First-principles data

According to r2SCAN, the (110) surface of K3NbO2S2 (Fmm2) (6.9 Å film) has a CBM depth below vacuum of 1.85 eV.